Calculated properties

* ZrMoVN3 (space group Imm2): RPA@r2SCAN (remark: doubtful: it includes the strain energy of another functional's geometry) ΔE_f -0.74 eV atom⁻¹
* Rb2SeI6 (space group Fm-3m): r2SCAN meta-GGA ΔE_f -0.94 eV atom⁻¹
* Sr2FeMoO6 (space group I4/m): DFT (PBEsol) ΔE_f -2.42 eV atom⁻¹
* Ca₄SbS₂Cl (space group I4/mmm): HSE06 hybrid DFT ΔE_f -1.90 eV atom⁻¹